When Hf6RhGa2 (P-62m) (on the lattice of Hf6RhSn2) is calculated with vdW-DF-C09, the calculated band gap is 0.0 eV.

When monoclinic SrCa5Se6 (C2/m, No. 12) is calculated with PET-OMat-S (machine-learned potential), the shear modulus (Hill average) is 31.05 GPa, the Young's modulus (Hill average) is 76.50 GPa, the Poisson's ratio (Hill average) is 0.232, the longitudinal speed of sound in a polycrystal is 4.803 km/s, the transverse speed of sound in a polycrystal is 2.837 km/s and the elastic Debye temperature is 310.7 K.

When orthorhombic PNS2Cl6 (Immm, No. 71) is calculated with rev-vdW-DF2, the hole mass (harmonic mean over directions) is 1.240 m_e.

We ran r2SCANh on RuIn3 (P42/mnm) and found that its calculated smallest direct gap is 1.239 eV.

When β-tetrathiafulvalene (C6H4S4) (at 1.5 GPa) is calculated with DSH, the calculated smallest direct gap is 3.420 eV.

We ran PET-OMat-S (machine-learned potential) on hexagonal HfW2AlC2 (P63/mmc, No. 194) and found that its volume is 13 Å³/atom.

We ran MACE-MPA-0 (machine-learned potential) on tetragonal TiGeO4 (I-4, No. 82) and found that its volume is 21 Å³/atom.

When rhombohedral CdMn3Se2Te2 (R3m, No. 160) (at 1 GPa) is calculated with LDA (remark: not the ground state), the density of states within about 0.2 eV of the Fermi level is 0.383 states/eV per atom, the spin polarisation near the Fermi level is -71.42 % and the largest spin moment on one atom is 4.737 μB.